DFT results

Sn$_2$ZrS$_5$Se (P3m1) | rVV10 | C$_{13}$: 15.05 GPa | C$_{33}$: 36.03 GPa | C$_{44}$: 10.06 GPa | Poisson's ratio from the Hill-averaged bulk and shear moduli: 0.257
GaAl$_2$Zr (I4/mmm) | DFT-HSE06 | C$_{13}$: 43.05 GPa | C$_{33}$: 221.2 GPa | C$_{44}$: 92.73 GPa | Poisson's ratio from the Hill-averaged bulk and shear moduli: 0.183 | aggregate compressional wave velocity V$_P$: 6.684 km/s | speed of sound (shear waves, polycrystal): 4.164 km/s
ZnCuPd (I4mm) | DFT-PBEsol | C$_{13}$: 155.5 GPa | C$_{33}$: 170.9 GPa | C$_{44}$: 100.6 GPa | Poisson's ratio from the Hill-averaged bulk and shear moduli: 0.378
Ni$_2$W (P6/mmm) | DFT-PBEsol | C$_{13}$: 139.4 GPa | C$_{33}$: 583.1 GPa | C$_{44}$: 72.38 GPa | Poisson's ratio from the Hill-averaged bulk and shear moduli: 0.325 | aggregate compressional wave velocity V$_P$: 5.544 km/s | speed of sound (shear waves, polycrystal): 2.823 km/s